{"formula": "thermal ALD of ruthenium on the (0001) face of ruthenium by successive exposures to [Ru(η⁴-C(CH2)3)(CO)₃], O₃ and H₂", "case": "doses: 10 Pa for 2 s then 100 Pa for 10 s then 100 Pa for 10 s, with 5 s purges, tmm: trimethylenemethane", "xc": "a mean-field microkinetic model on optB88-vdW//rev-vdW-DF2 (worse than guessing on published processes)", "remark": "this model missed its lab check; the model has no sink for the precursor's carbon, so any that stays limits growth; self-limited growth", "net areal density of Ru atoms added per cycle at 100 °C [atoms/nm²]": 2.6, "net areal density of Ru atoms added per cycle at 200 °C [atoms/nm²]": 3.7, "net areal density of Ru atoms added per cycle at 300 °C [atoms/nm²]": 3.9}